Calculated properties

Q: What does PBEsol on r2SCAN+rVV10 geometries give for an unsupported 2-cation-layer (111) slab cleaved from ferroelectric o-Hf₀.₅Zr₀.₅O₂ (Pca21) (polar axis: c, ordering: alternate Hf/Zr planes, surface substitution: O → 2 F, count on each face: 4 per 45 Å² cell) (remark: not checked against measurements; it may have no barrier to the lower form; only metastable)?
A: The vacuum level at the polarization's positive face minus that at its negative face is -0.38 eV.

Task: estimate the r2SCAN on r2SCAN+rVV10 geometries result for a free-standing (011) film of 5 cation layers cut from polar orthorhombic (Pca21) ZrO2 (polar axis c, bare) (remark: not checked against measurements; it may have no barrier to the lower form; only metastable).
Answer: vacuum level at the polarization's positive face minus that at its negative face -1.32 eV

Q: What does r2SCAN on r2SCAN+rVV10 geometries give for an unsupported 3-cation-layer (111) slab cleaved from ferroelectric o-HfO₂ (Pca21) (P ∥ c, 4 H₂O(ads) per face and 1 H⁺ transferred (+ face → − face) per 45 Å² cell) (remark: not checked against measurements; some molecules are loosely bound and turn easily; sensitive to the arrangement of H)?
A: The vacuum level at the polarization's positive face minus that at its negative face is 0.87 eV.